Calculated properties

According to r2SCAN, AlP2O6F (C2/c) (remark: has imaginary modes) has a most imaginary phonon frequency of -302 1/cm, an ω_max of 1429 1/cm and a highest Γ-point LO phonon wavenumber of 1421 1/cm. At the r2SCAN level, Cu2 Ge1 Mn1 S4 (I-42m, #121) (temperature: 300 K) shows a 50% quantile of the κL-weighted phonon frequency distribution for a 100 nm grain size of 52 1/cm and a 90% quantile of the κL-weighted phonon frequency distribution for a 100 nm grain size of 115 1/cm.